Compound  Space group  Method  Mass density [g/cm^3]  Signed distance to the hull of all other phases (positive above) [meV atom⁻¹]  Cohesive energy [eV per atom]  Electronic density of states at the Fermi level N(EF) [per eV per atom]
La2Ni5C3  P4/mbm, #127  r²SCAN  7.32  -45  5.72  0.23